Calculated properties

- Ta<sub>2</sub>W<sub>2</sub>Ir in I4/mmm: LDA ΔH<sub>f</sub> -0.20 eV per atom
- In<sub>4</sub>NP<sub>3</sub> in P3m1: MACE-MPA-0 (machine-learned potential) ΔH<sub>f</sub> -0.06 eV per atom
- SrAl in Cmcm: MS1 (remark: doubtful: it relaxed to a cell whose proportions differ from the given one's by over 8%) ΔH<sub>f</sub> -0.22 eV per atom
- BaCaIr<sub>2</sub>N<sub>2</sub> in P-4m2: MS-PBEl ΔH<sub>f</sub> -0.40 eV per atom
- LaYTa<sub>2</sub>O<sub>8</sub> in P2: LDA (remark: doubtful: it includes the strain energy of another functional's geometry) ΔH<sub>f</sub> -3.63 eV per atom
- InGa<sub>3</sub>PBi<sub>3</sub> in Amm2: HSE06 (remark: doubtful: it includes the strain energy of another functional's geometry) ΔH<sub>f</sub> -0.02 eV per atom
- Ba<sub>2</sub>Pd<sub>3</sub>P in Pmm2: HSE06 (remark: doubtful: it includes the strain energy of another functional's geometry) ΔH<sub>f</sub> -0.83 eV per atom
- Bi<sub>2</sub>S<sub>2</sub>Se in Immm: MACE-MPA-0 (machine-learned potential) ΔH<sub>f</sub> -0.33 eV per atom